{"compound": "Si", "system": "substitutional Se impurity neighboring a substitutional Ga impurity, charge 0, spin 1/2, about C3v symmetry, nucleus: Si with 4 Si at 2.36 Å, 4.49 Å from the atom with the most spin, mean of 3 alike", "method": "PBEsol on HSE06 geometries", "remark": "probably depends on the cell's size", "net spin on the atom (in its Voronoi cell) [electrons]": 0.002}
{"compound": "4H-SiC", "space_group": "P63mc", "system": "P on C's site next to vanadium (V, which isn't a vacancy) on Si's site, 4H polytype, charge 0, spin 1, on the quasi-cubic site of C and the quasi-cubic site of Si, about C3v symmetry, nucleus: P with 3 Si at 2.15 to 2.16 Å and 1 V at 2.28 Å, part of the defect, 2.28 Å from the atom with the most spin", "method": "PBEsol on HSE06 geometries", "net spin on the atom (in its Voronoi cell) [electrons]": 0.043}
{"compound": "C", "space_group": "Fd3̄m", "system": "substitutional Sn impurity neighboring a substitutional N impurity, charge 0, spin 1/2, about Cs symmetry, nucleus: C with 4 C at 1.54 to 1.55 Å, 2.52 Å from the atom with the most spin, mean of 2 alike", "method": "r2SCAN on HSE06 geometries", "net spin on the atom (in its Voronoi cell) [electrons]": 0.009}
{"compound": "Ge", "system": "N-vacancy complex, at the measured lattice, charge 0, spin 1/2, about Cs symmetry, nucleus: Ge with 4 Ge at 2.44 to 2.48 Å, 5.86 Å from the atom with the most spin, mean of 2 alike", "method": "r2SCAN on HSE06 geometries", "remark": "probably depends on the cell's size; sensitive to the k-mesh", "net spin on the atom (in its Voronoi cell) [electrons]": 0.038}
{"compound": "α-quartz SiO₂", "system": "Sn at the Si position neighboring Hf at the Si position, charge +1, spin 1/2, about C1 symmetry, nucleus: Si with 4 O at 1.60 to 1.62 Å, 4.67 Å from the atom with the most spin", "method": "HSE06", "net spin on the atom (in its Voronoi cell) [electrons]": 0.000}
{"compound": "polar orthorhombic HfO₂", "space_group": "Pca2₁", "system": "Sc at the Hf position neighboring N at the O position, charge +1, spin 1/2, on the O site with 3 Hf at a mean 2.10 Å, about C1 symmetry, nucleus: Sc with 6 O at 1.99 to 2.27 Å and 1 N at 2.08 Å, part of the defect, 2.08 Å from the atom with the most spin", "method": "PBEsol on HSE06 geometries", "remark": "the electron may be partly the host's own", "net spin on the atom (in its Voronoi cell) [electrons]": 0.005}
{"compound": "ordered Hf₀.₅Zr₀.₅O₂", "space_group": "Pc", "system": "H at an interstitial site neighboring La at the Zr position, polar orthorhombic phase, Hf and Zr in alternate (001) planes, charge -1, spin 1/2, about C1 symmetry, nucleus: La with 8 O at 2.21 to 2.93 Å and 1 H at 2.94 Å, part of the defect, 4.03 Å from the atom with the most spin", "method": "HSE06", "remark": "this charge is never the stable one", "net spin on the atom (in its Voronoi cell) [electrons]": 0.002, "net d spin on the atom (in its PAW sphere) [electrons]": 0.001, "net f spin on the atom (in its PAW sphere) [electrons]": 0.001}
{"compound": "GaAs", "system": "Fe at an interstitial site, charge +2, spin 2, about C3v symmetry, nucleus: As with 4 Ga at 2.51 to 2.52 Å and 1 Fe at 2.61 Å, 2.61 Å from the atom with the most spin", "method": "DD-PBE0 on HSE06 geometries", "net spin on the atom (in its Voronoi cell) [electrons]": 0.072}
{"compound": "A-La₂O₃", "system": "La-site vacancy neighboring F at the O position, charge -3, spin 1/2, on the O site with 4 La at a mean 2.39 Å, about Cs symmetry, nucleus: La with 6 O at 2.38 to 2.73 Å and 1 F at 2.48 Å, with the most spin, mean of 2 alike", "method": "HSE06", "net spin on the atom (in its Voronoi cell) [electrons]": 0.080, "net p spin on the atom (in its PAW sphere) [electrons]": 0.003, "net d spin on the atom (in its PAW sphere) [electrons]": 0.034, "net f spin on the atom (in its PAW sphere) [electrons]": 0.009}
{"compound": "wurtzite GaN", "space_group": "P63mc", "system": "Fe on Ga's site next to Ge on Ga's site, charge 0, spin 2, about C1 symmetry, nucleus: Fe with 4 N at 2.02 to 2.10 Å, part of the defect and with the most spin", "method": "HSE06", "net spin on the atom (in its Voronoi cell) [electrons]": 3.644, "net s spin on the atom (in its PAW sphere) [electrons]": 0.022, "net p spin on the atom (in its PAW sphere) [electrons]": 0.064, "net d spin on the atom (in its PAW sphere) [electrons]": 3.448}
{"compound": "rutile TiO2", "space_group": "P42/mnm", "system": "Ga on Ti's site next to interstitial H, charge -1, spin 1/2, about C1 symmetry, nucleus: O with 3 Ti at 1.87 to 2.04 Å, 2.04 Å from the atom with the most spin", "method": "r2SCAN on HSE06 geometries", "net spin on the atom (in its Voronoi cell) [electrons]": 0.010}
{"compound": "beta-Si₃N₄", "system": "Si-on-N antisite defect neighboring Mg at the Si position, charge 0, spin 1/2, on the N site with 3 Si at a mean 1.73 Å, about Cs symmetry, nucleus: Si with 3 N at 1.87 to 1.99 Å, part of the defect, 4.6 Å from the atom with the most spin", "method": "PBEsol on HSE06 geometries", "net spin on the atom (in its Voronoi cell) [electrons]": 0.001}
{"compound": "baddeleyite (ZrO₂)", "system": "F at the O position neighboring Cl at the O position, charge -1, spin 1/2, on the O site with 3 Zr at a mean 2.09 Å and the O site with 3 Zr at a mean 2.09 Å, about C1 symmetry, nucleus: Zr with 6 O at 2.09 to 2.37 Å and 1 Cl at 2.49 Å, with the most spin", "method": "r2SCAN on HSE06 geometries", "remark": "this charge is never the stable one", "net spin on the atom (in its Voronoi cell) [electrons]": 0.288}
{"compound": "AlN", "system": "Zr at the Al position neighboring Hf at the Al position, charge +1, spin 1/2, about C1 symmetry, nucleus: Hf with 4 N at 2.03 to 2.08 Å, part of the defect, 3.05 Å from the atom with the most spin", "method": "HSE06", "net spin on the atom (in its Voronoi cell) [electrons]": 0.259, "net s spin on the atom (in its PAW sphere) [electrons]": 0.002, "net p spin on the atom (in its PAW sphere) [electrons]": 0.013, "net d spin on the atom (in its PAW sphere) [electrons]": 0.139}
{"compound": "zinc blende Si₀.₅Ge₀.₅", "space_group": "F4̄3m", "system": "Pt at the Si position, an ordered alloy, charge +1, spin 1/2, about C3v symmetry, nucleus: Si with 4 Ge at 2.39 to 2.41 Å, 4.02 Å from the atom with the most spin, mean of 3 alike", "method": "PBEsol on HSE06 geometries", "remark": "sensitive to the k-mesh", "net spin on the atom (in its Voronoi cell) [electrons]": 0.037}
{"compound": "cubic BN", "system": "Cu at the B position, charge 0, spin 1, about C2v symmetry, nucleus: Cu with 4 N at 1.79 to 1.82 Å, part of the defect and with the most spin", "method": "r2SCAN on HSE06 geometries", "net spin on the atom (in its Voronoi cell) [electrons]": 0.754}